DFT-HSE06 run on monoclinic Ga₂O₃, calcium-chlorine pair (Ca_Ga–Cl_O), charge +2, spin 1, on the Ga site with 4 O at a mean 1.84 Å and the O site with 3 Ga at a mean 1.91 Å, about C1 symmetry, nucleus: Ga with 6 O at 1.88 to 2.07 Å, 3.89 Å from the atom with the most spin (remark: the isotropic part lacks core polarization) finished: ⁶⁹Ga A-tensor eigenvalue of least magnitude = -48.8 MHz, ⁶⁹Ga A-tensor eigenvalue of intermediate magnitude = -49.8 MHz, largest-magnitude principal value of the ⁶⁹Ga hyperfine tensor = -52.5 MHz
DFT-HSE06 run on GaInO₄Zn in P2/m, hafnium-zinc pair (Hf_In–Zn_Ga), Ga and Zn ordered in rows, charge +1, spin 1/2, on the In site with 6 O at a mean 2.19 Å, about Cs symmetry, nucleus: Ga with 5 O at 1.88 to 1.99 Å, 1.94 Å from the atom with the most spin (remark: the isotropic part lacks core polarization) finished: ⁶⁹Ga A-tensor eigenvalue of least magnitude = -65.2 MHz, ⁶⁹Ga A-tensor eigenvalue of intermediate magnitude = -67.6 MHz, largest-magnitude principal value of the ⁶⁹Ga hyperfine tensor = -69.4 MHz
DFT-HSE06 run on cubic GaP, oxygen-vacancy pair (O_P–V_Ga), charge 0, spin 1, about C3v symmetry, nucleus: Ga with 4 P at 2.36 to 2.37 Å, 4.65 Å from the atom with the most spin, mean of 3 alike (remark: the isotropic part lacks core polarization) finished: ⁶⁹Ga A-tensor eigenvalue of least magnitude = -4.68 MHz, ⁶⁹Ga A-tensor eigenvalue of intermediate magnitude = -4.85 MHz, largest-magnitude principal value of the ⁶⁹Ga hyperfine tensor = -5.15 MHz
DFT-HSE06 run on alpha-GaN, lithium-manganese pair (Li_Ga–Mn_Ga), charge -2, spin 2, about Cs symmetry, nucleus: Ga with 4 N at 1.89 to 1.97 Å, 3.13 Å from the atom with the most spin, mean of 2 alike (remark: the isotropic part lacks core polarization) finished: ⁶⁹Ga A-tensor eigenvalue of least magnitude = 9.57 MHz, ⁶⁹Ga A-tensor eigenvalue of intermediate magnitude = 10.3 MHz, largest-magnitude principal value of the ⁶⁹Ga hyperfine tensor = 12.2 MHz